Simulation summary

With SevenNet-l3i5 (machine-learned potential), we obtain for MnNi7 (Fm-3m) a lowest zone-centre optic mode frequency (negative when imaginary) of 107.4 cm⁻¹. Calculations on Li₅PS (P4/mmm, No. 123) with PBEsol+D3 yield an average volume per atom of 13.5 Å³ per atom. With GFN1-xTB (tight binding), we obtain for WHfMo₂S₈ (P-6m2, No. 187) (remark: doubtful: it relaxed to a cell whose proportions differ from the given one's by over 8%) an average volume per atom of 18.4 Å³ per atom. With RPA@r²SCAN, we obtain for MgCuP (P6₃mc, No. 186) an E_form of -0.48 eV/atom.